We ran r²SCAN on In4PAs3 (Amm2) and found that its calculated smallest direct gap is 0.275 eV.
We ran HSE on Cu$_2$ZrSe$_2$Te (Imm2) and found that its calculated smallest direct gap is 1.189 eV.
We ran GGA-PBEsol on V2WO8 (P1) and found that its calculated smallest direct gap is 1.536 eV.
When WMoSSe3 (Pm) (+1.6% uniaxial strain along [010], other dimensions held) is calculated with rev-vdW-DF2, the calculated smallest direct gap is 1.213 eV.
When CClN (I4mm) is calculated with DD-PBE0, the calculated smallest direct gap is 10.06 eV.
We ran r2SCAN+rVV10 on Ag2SnSe3 (Cmc21) and found that its calculated smallest direct gap is 0.152 eV.
When MgCd$_2$HgS$_4$ (I$\bar{4}$2m) (+0.8% [100] uniaxial strain) is calculated with HSE, the calculated smallest direct gap is 2.208 eV, the 50th-percentile optical transition energy is 7.025 eV, the total energy per atom referenced to zero strain is 0.135 meV per atom and the σ$_{uniaxial}$ (tensile > 0) is 0.241 GPa.
We ran evGW0@r2SCAN on trirutile-type lithium hexafluorotitanate (under biaxial strain of +2.4% in the (100) plane, other dimensions fixed) and found that its calculated smallest direct gap is 9.578 eV.
We ran DD-r2SCANH on cadmium metatantalate (C2/m) and found that its calculated smallest direct gap is 6.315 eV.
We ran DD-r2SCANH on RbYIn$_2$I$_6$ (R3) and found that its calculated smallest direct gap is 4.149 eV.
When C4H10 (P21/c) (-2.4% biaxial strain in the (001) plane) is calculated with r2SCAN+D3(BJ), the calculated smallest direct gap is 7.625 eV.
When CaSrP$_2$Te$_3$Se$_3$ (P1) is calculated with M06-SX, the calculated smallest direct gap is 2.995 eV.